| compound | space group | case | functional | remark | result |
|---|---|---|---|---|---|
| monoclinic MnPtS2Se2 | P2_1/m | periodic 2/2 multilayer | DFT-HSE06 | - | net magnetic moment μ 0.50 Bohr magnetons per atom |
| tetragonal Co2CuPdPtSi | P-4m2 | periodic 2/2 multilayer | BEEF-vdW | - | net magnetic moment μ 0.41 Bohr magnetons per atom |
| tetragonal Mo3Ta | P4/mmm | - | DFT-PBEsol | - | formation energy from the elements -0.12 eV/atom |
| monoclinic Cl2CsCu2I | P2_1/m | - | DFT-r2SCAN | doubtful | hole eff. mass (directional harmonic avg.) 2.868 m₀ |
| tetragonal Cl5Rb2Ti | P4/mmm | - | DFT-PBEsol | - | D(E) averaged from about 0.4 eV below to about 0.4 eV above EF 0.361 states/eV per atom; spin polarisation of the electronic states near the Fermi level 93.38 %; largest on-site spin moment 0.733 μB |
| monoclinic CaCu2Ge2LaSi2 | Cm | periodic 2/2 multilayer | DFT-HSE06 | - | atomic volume 19.0 A^3/atom |
| orthorhombic RhSi | Pnma | - | DFT-HSE06 | - | calculated E_gap 0.00 eV |
| TaTiIr2Rh2Zn2 | P-4m2 | 2 + 2 superlattice | DFT (LDA) | doubtful: the average over energy may be far from the value at the Fermi level itself, and can even change the other way | D(E) averaged from about 0.4 eV below to about 0.4 eV above EF 0.330 states/eV per atom |